α-cristobalite SiO2(101) with 4.9 single silanols per nm², band of the C-H stretch of CH2 bonded to C and N (the higher in wavenumber of 2 such; 7 modes per cell) at the reacting site after the step O-H* + Hf(NEt2)4 → O-Hf(NEt2)3* + HNEt2, 1.6 nm² cell by r²SCAN+rVV10 (remark: such values missed their lab check in r2SCAN+rVV10; the product may have lower forms) -> min. harmonic freq. in the band 2952 cm-1, harmonic frequency ω of the band's highest-frequency mode 3039 cm-1